## CO on P's site in free-standing monolayer phosphorene
r2SCAN+rVV10 results
thermodynamically stable charge state with the Fermi level at mid-gap: 0.00 e

## single Ru adatom at a densely packed step edge of Ir(100)
RPBE results
remark: the same calculation in r2SCAN+rVV10 missed its lab check on metal adatoms; functionals disagree on its spin
step-foot adsorption energy, E_ads = E(slab+atom) − E(slab) − E(atom): -5.648 eV

## am-Ga2O3, O atom (bonded to 4 Ga; 2.97 Å from the defect) at an O vacancy (charge +2; the missing O was bonded to 3 Ga; nearest metals Ga at 2.3 Å, Ga at 2.4 Å, Ga at 2.7 Å, Ga at 3.0 Å and Ga at 3.3 Å)
HSE06 on r2SCAN geometries results
remark: such values missed their lab check; a learned potential made the glass; the sign means little, as η is near 1
C_Q(¹⁷O): 3.85 MHz

## Cr3Si-type trimolybdenum silicide, averaged over orientations, single crystal with fully diffuse surfaces
RPBE + a Boltzmann size-effect model results
remark: not checked against measurements; its bulk resistivity comes from a calculation that missed its lab check
295 K resistivity of a square nanowire, 5 nm × 5 nm cross-section: 33.1 μΩ cm
295 K resistivity of a square nanowire, 10 nm × 10 nm cross-section: 23.4 μΩ cm
295 K resistivity of a square nanowire, 20 nm × 20 nm cross-section: 18.6 μΩ cm
295 K resistivity of a square nanowire, 50 nm × 50 nm cross-section: 15.9 μΩ cm

## gallium antimonide-I, W-for-Ga substitution
r2SCAN+rVV10 with HSE06 band edges results
remark: a further charge may be stable
highest stable charge state: 1 e
minimum stable charge state: -1 e

## ferroelectric LN, In-for-Nb substitution
HSE results
remark: the carriers may be the host's own; a charge may not be stable; a further charge may be stable
highest stable charge state: 4 e

## orthorhombic TiSi2 (titanium disilicide) (Fddd, No. 70), off-center O on the Ti site, with a the shortest axis and c the longest
r²SCAN results
remark: not checked against measurements
defect formation energy relative to the lowest-energy O site at the Ti-rich limit where a native defect becomes spontaneous: 2.88 eV
defect formation energy relative to the lowest-energy O site at the Si-rich limit where a native defect becomes spontaneous: 0.00 eV
E_f − E_f,min for O sites at mid-range chemical potentials: 0.75 eV

## interfacial Ti in the Cu(111)/Si3N4(0001) coincidence interface (beta polymorph of Si3N4), one solute atom per 0.50 nm², matched at 9:1 surface cells, rotated by 0°, Si3N4 strained by -0.3% and -0.3%
GGA-PBEsol results
remark: not checked against measurements; an idealized interface, with no sites tried inside the Si3N4
solute segregation energy to the lowest-energy site from a substitutional site in bulk Cu (negative if bound): -0.69 eV

## bond-scission step SiCl3N(C(CH3)(NCH(CH3)2))(CH(CH3)2)(ad) → Cl(ad) + SiCl2N(C(CH3)(NCH(CH3)2))(CH(CH3)2)(ad) on the Si-terminated (111) facet of NiSi2
rev-vdW-DF2 results
remark: this method missed its lab check; a lower, chelated state may have been missed; the saddle is mainly another motion than the bond's breaking
activation energy from the adsorbed reactant: 0.67 eV

## amorphous HfO2 with 6.7 OH per nm², reaction C6H11O* + H* → C6H12O at a full inhibitor layer of 3-hexyne (bound by hexyne + H* → C6H11*; 2.5 per nm²), 1.19 nm² cell
transition-state theory on rev-vdW-DF2//r2SCAN+rVV10 results
remark: r2SCAN+rVV10 missed its lab check on layers' densities and losses; one patch of a glass that a learned potential made
log10 of the site-normalized net reaction rate in s⁻¹ at 150 °C, with competing channels neglected: 2.2
log10 of the site-normalized net reaction rate in s⁻¹ at 250 °C, with competing channels neglected: 5.4
log10 of the site-normalized net reaction rate in s⁻¹ at 350 °C, with competing channels neglected: 7.6
log10 of the site-normalized net reaction rate in s⁻¹ at 450 °C, with competing channels neglected: 9.0

## silanol-terminated SiO2 (α-cristobalite, (101) face) with 4.9 single ≡Si–OH sites per nm², C atom (in C5H14InO; bonded to 3 H and In; one of 2 alike) of reacted InMe2(OiPr) (turned into C5H14InO (with H from the slab, on O)), coverage 0.61 per nm²
r2SCAN ΔSCF on r2SCAN+rVV10 geometries results
remark: not checked against measurements; other products may be lower
core-level C 1s binding-energy shift (relative to C bonded to 3 H and In in gaseous InMe2(OiPr)): -0.32 eV
initial-state part of the C 1s shift (relative to C bonded to 3 H and In in gaseous InMe2(OiPr)): 0.29 eV
final-state (screening) part of the C 1s shift (relative to C bonded to 3 H and In in gaseous InMe2(OiPr)): -0.61 eV

## Mo/Cu(111) (single adatom, 3% biaxial compression)
GGA-PBEsol results
remark: the same calculation in r2SCAN+rVV10 missed its lab check on metal adatoms
adatom adsorption energy, E_ads = E(slab+atom) − E(slab) − E(atom): -2.874 eV

## H-transfer step from adsorbed CH3C(O)2CHC(CH)O to the Ru(10-15) surface, CH3C(O)2CHC(CH)O* → CH3C(O)2CC(CH)O* + H*
harmonic transition-state theory on r2SCAN+rVV10//rev-vdW-DF2 results
remark: the same calculation in rev-vdW-DF2 missed its lab check on barriers
log10 k_fwd (s⁻¹) at 200 °C: 9.0
log10 k_fwd (s⁻¹) at 300 °C: 9.8
log10 k_fwd (s⁻¹) at 400 °C: 10.3
log10 of the reverse rate constant in s⁻¹ at 300 °C, per site at unit coverages: 5.3

## extra Mo atom in amorphous SiOₓ with x = 1.5, charge +1, mean over cells
r²SCAN results
remark: not checked against measurements; the glass is a bond-switching model; an electronic state is unsure; a saddle is unconfirmed
barrier to diffuse 10 Å from its lowest-energy site: 1.94 eV

## neutral Ti atom interacting with a neutral Ni atom in vacuum, lowest electronic state found, relative to the separate atoms
scalar-relativistic LDA results
remark: not checked against measurements
pair potential V(r) at r = 0.5 Å: 1078.3 eV
pair potential V(r) at r = 0.6 Å: 545.6 eV
pair potential V(r) at r = 0.7 Å: 294.3 eV
pair potential V(r) at r = 0.8 Å: 168.1 eV
pair potential V(r) at r = 0.9 Å: 98.61 eV
pair potential V(r) at r = 1 Å: 57.03 eV

## gaseous Rh(SiH3)(CO)4, name: tetracarbonyl(silyl)rhodium
ωB97M-V//ωB97X-D3(BJ) results
r.m.s. radius of the attached electron's orbital in the geometry-optimised anion: 2.4 Å